Formula & System & Functional & Remark & Result \\
\hline
O vacancy with added S near the amorphous HfO₂/amorphous InGaZn₄O₇ interface & 0.2 Å from interface 1 on the amorphous HfO₂ side & HSE06 & one site in one model; a metastable level; includes a wider rearrangement of the stack; this method missed its lab check & +3/+2 CTL referenced to the VBM of amorphous InGaZn₄O₇ 1.77 eV; +1/0 CTL referenced to the VBM of amorphous InGaZn₄O₇ 1.43 eV \\
O vacancy with added H near the amorphous Al₂O₃/amorphous InGaZn₄O₇ interface & 0.1 Å from interface 1 on the amorphous Al₂O₃ side & HSE06 & one site in one model; a metastable level; the glass itself may hold the carrier; the passivant doesn't stay bonded at the defect; includes a wider rearrangement of the stack; its depth differs with its charge; this method missed its lab check & +2/+1 CTL referenced to the VBM of amorphous InGaZn₄O₇ 0.41 eV \\